When the barium rhodium lead antimonide BaRh2PbSb [I4mm, No. 107] is calculated with r2SCAN, the magnetic moment per atom is 0.00 μB/atom.

We ran PBE on the zirconium platinum antimonide Zr3Pt3Sb4 [I-43d, No. 220] and found that its magnetic moment per atom is 0.00 μB/atom.